When YScBN3 (C2/m) is calculated with PBE, the volume is 11.1 Å³/atom.

We ran r2SCAN on ZnCdTe2 (P-4m2) (+3.6% biaxial strain in the (001) plane) and found that its lowest optical phonon at the zone centre (negative if imaginary) is 47.31 cm⁻¹.

We ran PBEsol on La₂Au₄CdGe (lanthanum gold cadmium germanide) (R3̄m) (under biaxial strain of +1.6% in the (101̄0) plane) and found that its lattice constant a is 4.732 Å, its lattice constant c is 27.24 Å, its density is 11.59 g/cm³, its mean distance to the nearest neighbour is 2.891 Å, its shortest distance from Au to its first shell of neighbours is 2.833 Å and its longest distance from Au to its first shell of neighbours is 3.655 Å.

When a sheet of PbO (+2% uniaxial strain along a shortest lattice vector) is calculated with PBE, the energy relative to the unstrained cell is -0.038 meV/atom and the uniaxial stress, positive in tension is -0.021 N/m.